DFT results

* e + SnH$_3$(NCO) → NCO + SnH$_3$+ + 2e (dissociative ionization, gas phase): CCSD(T)//ωB97X-D3(BJ) (remark: not checked against measurements) thermochemical threshold energy at 0 K 11.56 eV
* the gas-phase dissociation SnMe3(Me-amd) → SnMe3 + Me-amd, Me-amd: N,N'-dimethylacetamidinato: PBE0-D3(BJ)//ωB97X-D3(BJ) (remark: not checked against measurements) bond dissociation energy at 0 K 2.99 eV
* vapor-phase conversion of IrF$_6$ and Si$_2$H$_6$ into IrHF$_5$ and SiH$_3$SiH$_2$F by exchange of ligands: ωB97X-D3(BJ) Ir-F distance (reacting bond in the first reactant) 1.83 Å, Ir-F Mayer bond order (reacting bond in the first reactant) 0.96, Hirshfeld charge on the Ir in the first reactant 0.87 e, Si-H distance (reacting bond in the second reactant) 1.49 Å, Si-H Mayer bond order (reacting bond in the second reactant) 0.95, Hirshfeld charge on the Si at the reaction site in the second reactant 0.2 e
* Ti-doped tetragonal Hf$_{0.5}$Zr$_{0.5}$O$_2$ (P42/nmc) with 9.38% of the cation sites substituted, zero pressure, one Zr$_{15}$Hf$_{14}$Ti$_3$O$_{64}$ SQS: DFT-PBEsol (remark: the same calculation in r2SCAN+rVV10 missed its lab check; the tetragonal cell is distorted, and is tetragonal only on average) mean static permittivity (at fixed strain) 36.3, lowest principal static permittivity (at fixed strain) 19.7, middle principal static permittivity (at fixed strain) 36.1, highest principal static permittivity (at fixed strain) 53.0